DFT results

Within DD-RSH-CAM, a tin atom occupying a phosphorus lattice site (SnP) in Al3GaP4 in P-43m (atomically ordered alloy) (remark: this method missed its lab check on levels) is found to have a ZPL position for electron capture by a center of charge 0 of 1.29 eV, a Franck–Condon relaxation energy on electron trapping by the 0 charge state of 0.31 eV, a mean energy of the phonons coupled to electron capture by a center of charge 0 of 39 meV, a lower limit of the Huang-Rhys parameter for electron capture at q = 0 of 8.0, a classical nonradiative multiphonon (NMP) barrier for electron capture in charge state 0 of 0.76 eV and a PL peak position for radiative electron capture by the 0 charge state of 0.97 eV.